[r2SCAN] CaRuIrB₂ [I-4m2]: small-sphere absorption in water over the 400–700 nm range = 13 μm²/μm³, small-sphere absorption in water over the 700–1350 nm range = 6.7 μm²/μm³
[r2SCAN] Ba₆Au₅Ge [Cmmm]: small-sphere absorption in water over the 400–700 nm range = 32 μm²/μm³, small-sphere absorption in water over the 700–1350 nm range = 8.0 μm²/μm³